Computed values

potassium silver iron telluride KAgFeTe2 (space group #119) / r²SCAN / magnetic moment per atom: 0.00 μ_B/atom
strontium bismuth manganese oxide SrBiMn2O6 (space group #11) / r2SCAN+U / magnetic moment per atom: 0.70 μ_B/atom
manganese iron platinum silicide Mn2Fe7Pt3Si8 (space group #123) / PBE / magnetic moment per atom: 0.00 μ_B/atom
europium magnesium molybdenum nitride EuMgMo2N4 (space group #164) / r²SCAN (remark: the magnetic order is undecided) / magnetic moment per atom: 0.88 μ_B/atom